VSbO₅ (Cc, No. 9); DFT-r2SCAN; static dielectric constant: 15.8
Ba₃Ga₄O₉ (P1̄, No. 2); PBE0; static dielectric constant: 10.2
MnAsO₄ (P2₁/c, No. 14); r2SCAN+U, with HSE06's ε∞; static dielectric constant: 9.6
LaBi₄Fe₅O₁₅ (P1, No. 1); r2SCAN+U, with HSE06's ε∞; static dielectric constant: 48.9
Mg₂Ge₃O₈ (C2/m, No. 12); DFT-r2SCAN; static dielectric constant: 9.3
Ga₂Te₃ (Cc, No. 9); r2SCANh; static dielectric constant: 12.0
Cd₂SnSiP₄ (I4̄, No. 82); r2SCANh; static dielectric constant: 12.1
CuGaGeS₄ (I4̄, No. 82); DFT-r2SCAN; static dielectric constant: 9.6
rhombohedral LaAlO₃ (R3̄c, No. 167); DFT-r2SCAN; static dielectric constant: 26.9; vs experiment: static permittivity 24.1 (single crystal, K11 and K33 about equal, at 145 GHz)
Ba₄SbCl₅ (Immm, No. 71); HSEsol; static dielectric constant: 8.8
CdAlAsSe (R3m, No. 160); DFT-r2SCAN; static dielectric constant: 10.3
wittichenite-type Cu₃SbS₃; r2SCAN+rVV10; static dielectric constant: 12.5
Cu3TaTe4 (P-43m); r2SCAN+rVV10; static dielectric constant: 9.2
CaLu₂O₄ (Pnma, No. 62); DFT-r2SCAN; static dielectric constant: 27.2
Li4Ta3NbO12 (R3); r2SCANh; static dielectric constant: 35.2
YScO3 (Ibca); PBE0; static dielectric constant: 15.3; vs experiment: YScO3 (amorphous): static permittivity 17 (film)